- benzotriazole adsorbed on dried amorphous SiO2, with strained, exposed Si and 1.4 free OH per nm², 0.69 intact molecules per nm²: r2SCAN+rVV10 (remark: this method missed its lab check; one small patch, and a learned potential made the glass; the surface is metastable, as it has a lower form) E_slab+ads − E_slab − E_ads,free -1.74 eV